## SnNbO$_3$F (Pna2$_1$)
hybrid DFT (HSE06) results
calculated band-gap energy: 2.07 eV